r2SCAN with a full core hole predicts that an O atom (neighbours In at 2.14 Å (which has 5 O), In at 2.18 Å (6 O), In at 2.18 Å (6 O), In at 2.37 Å (6 O); 3.35 Å from the defect) at an O vacancy (charge +2; the missing O was bonded to 2 In and 1 Zn; nearest metals Zn at 2.1 Å, In at 2.5 Å, In at 2.5 Å, Zn at 2.6 Å and In at 3.4 Å) in amorphous indium zinc oxide with an atomic In:Zn ratio of 5:1 (remark: such values missed their lab check; a learned potential made the glass) has a shift in the O K-edge absorption threshold with respect to the same atom without the defect of -0.04 eV and a shift of the intensity-weighted mean energy of the O K-edge absorption vs. the same atom with the defect absent of -0.19 eV.